Computed values

According to r2SCAN+rVV10, initially bare monoclinic WO3(001), after adsorbing 0.9 HBr per nm² (1.08 nm² cell) (remark: from a provisional projection) has a mean Br-W ICOHP (added Br bonded to 1 W) of -2.62 eV and a mean Br-W bond order ICOBI (added Br bonded to 1 W) of 0.47.